| Compound | Space group | System | Functional | net spin moment [Bohr magnetons per atom] |
|---|---|---|---|---|
| Al₃Cu₈CoTi₄ | P4/mmm | -1.6% biaxial strain in the (001) plane | DFT (PBEsol) | 0.21 |